First-principles data

hafnium oxide (Pca21), V_O-C_O complex, charge +1, spin 1/2, on the O site with 4 Hf at a mean 2.18 Å and the O site with 4 Hf at a mean 2.18 Å, about C1 symmetry, nucleus: Hf with 6 O at 2.06 to 2.34 Å and 1 C at 2.44 Å, 2.44 Å from the atom with the most spin; HSE06 (remark: this charge is never the stable one; the electron may be partly the host's own); net spin within the atom's Voronoi cell 0.040 electrons; s contribution to the site's PAW-sphere spin magnetisation 0.001 electrons; p-orbital spin population in the atom's PAW sphere 0.004 electrons; d-orbital spin population in the atom's PAW sphere 0.026 electrons
4H-SiC (P63mc), S on C's site next to interstitial C, 4H polytype, charge +1, spin 1/2, on the hexagonal site of C, about C1 symmetry, nucleus: Si with 4 C at 1.86 to 1.89 Å, 2.25 Å from the atom with the most spin; HSE06; net spin within the atom's Voronoi cell 0.030 electrons; s contribution to the site's PAW-sphere spin magnetisation 0.003 electrons; p-orbital spin population in the atom's PAW sphere -0.001 electrons; d-orbital spin population in the atom's PAW sphere 0.014 electrons
HfZrO4 (Pc), Mg on Hf's site next to Sr on Hf's site, polar orthorhombic phase, Hf and Zr in alternate (001) planes, charge -1, spin 1/2, about C1 symmetry, nucleus: Sr with 7 O at 2.32 to 2.49 Å, part of the defect, 3.2 Å from the atom with the most spin; r²SCAN on HSE06 geometries (remark: this charge is never the stable one); net spin within the atom's Voronoi cell 0.010 electrons
diamond cubic Si (Fd-3m), Pt on Si's site next to S on Si's site, charge +1, spin 1/2, about C1 symmetry, nucleus: Si with 4 Si at 2.35 to 2.36 Å, 5.94 Å from the atom with the most spin; PBEsol on HSE06 geometries; net spin within the atom's Voronoi cell 0.027 electrons